[DFT-PBEsol] Sr3PdSn3Bi2 (P-62m): V/N = 29.1 Å^3/atom